Crystal  Space group  Case  Method  Remark  Defect formation energy [eV]
Ti2PtAl3  Cmmm  neutral Pt vacancy, 36-atom cell, from the pure elements  DFT-PBEsol  -  3.74
NpAs2  P4/nmm  neutral Np vacancy, 24-atom cell, As-rich  DFT (r2SCAN)  doubtful: it includes the strain energy of another functional's geometry  3.14
Pb3Ga3Ge2SbO14  P321  V_Ga^{0}, 46-atom cell, chemical potentials of the pure elements  DFT (r2SCAN)  -  8.76
PbSnS2  R-3m  V_Sn^{0}, 32-atom cell, chemical potentials of the pure elements  DFT (r2SCAN)  -  0.56
KSrRhH6  F-43m  H_i^{0}, 36-atom cell, chemical potentials of the pure elements  DFT (LDA)  doubtful: it includes the strain energy of another functional's geometry  1.24
IrCuAl2  Cmme  Al_Ir^{0}, 32-atom cell, chemical potentials of the pure elements  hybrid DFT (HSE06)  doubtful: it includes the strain energy of another functional's geometry  5.17
In2SbBi  I-42d  neutral In-on-Bi antisite, 32-atom cell, from the pure elements  PET-OMat-S (machine-learned potential)  -  0.83
Hf6ZrC3N4  C2/m  neutral C interstitial, 42-atom cell, from the pure elements  optB88-vdW  doubtful: it includes the strain energy of another functional's geometry  4.36
IrAl2O6  P42/mnm  Al_Ir^{0}, 36-atom cell, chemical potentials of the pure elements  BLYP  doubtful: it includes the strain energy of another functional's geometry  -3.58
Sr2Pt4Si3  C2  V_Pt^{0} (4-fold site), 36-atom cell, chemical potentials of the pure elements  SevenNet-l3i5 (machine-learned potential)  -  1.79
Hf2Ga2Al  Fdd2  neutral Al-on-Hf antisite, 30-atom cell, from the pure elements  DFT (r2SCAN)  -  2.36
SnGeSi10  P3m1  V_Ge^{0}, 48-atom cell, chemical potentials of the pure elements  hybrid DFT (HSE06)  doubtful: it includes the strain energy of another functional's geometry  3.92